First-principles data

| compound | symmetry | case | method | result |
|---|---|---|---|---|
| Hf2Te | - | (100) film, about 8 Å thick | GGA-PBEsol | a 3.686 Å; unit-cell edge length b 10.01 Å; mean nearest-neighbour distance 2.897 Å; thickness between the outermost atoms 5.214 Å |
| ZrCo$_6$Si$_6$ | P6/mmm | - | MACE-MPA-0 (machine-learned potential) | formation energy per atom -0.58 eV atom⁻¹ |